Calculated properties

Co7 Cu1 (space group #123); GGA-PBEsol; N(E) within ~0.2 eV of E_F: 1.157 states/eV per atom; DOS spin polarization near E_F: -73.36 %; max. atomic spin moment m_s: 1.663 Bohr magnetons
Al12 Nb1 Ta2 Ti1 (space group #47); PET-MAD-S 1.6 (machine-learned potential); modulus of rigidity (Hill average): 98.62 GPa; isotropic Young's modulus in the Voigt–Reuss–Hill (VRH) scheme: 232.1 GPa